clean (110) facet of Ta, tricarbonyl(trimethylenemethane)ruthenium adsorbed, 1.23 nm² periodic slab, gas held at 10 Pa
functional: transition-state theory on r2SCAN+rVV10
remark: the adsorbed molecule has a nearly broken bond
log10 of the equilibrium fractional coverage by the intact molecule, ignoring reactions (250 °C): 0.0

clean (110) facet of Mo, Mo(CO)6 adsorbed on a full inhibitor layer of HCOOH (bound by HCOOH → CHO2* + ½ H2; 7.2 per nm²), less one molecule per cell,, 1.54 nm² periodic slab, gas held at 10 Pa
functional: transition-state theory on optB88-vdW//r2SCAN+rVV10
remark: not checked against measurements; with estimated vibrations
log10 of the equilibrium fractional coverage by the intact molecule, ignoring reactions (250 °C): -6.7

bare W(110), reaction AlCl3 → AlCl2* + Cl* at a full inhibitor layer of butanethiol (bound by BuSH → C4H9S* + ½ H2; 6.1 per nm²), 1.48 nm² cell
functional: r2SCAN+rVV10
remark: the inhibitors move aside, over an unknown barrier
Bader charge of the reacting W atom at the transition state: -0.04 e
Bader charge of the reacting Al atom at the transition state: 1.85 e
Bader charge of the reacting Cl atom at the transition state: -0.72 e

non-crystalline InGaZnO4 with 6.9 surface OH groups per square nanometer, MoOCl4 adsorbed, 1.16 nm² periodic slab, gas held at 10 Pa
functional: transition-state theory on r2SCAN+rVV10
remark: not checked against measurements; includes a rearrangement of the surface; one patch of a glass that a learned potential made; the adsorbed molecule has a nearly broken bond; the slab has a lower form
log10 of the equilibrium fractional coverage by the intact molecule, ignoring reactions (250 °C): 0.0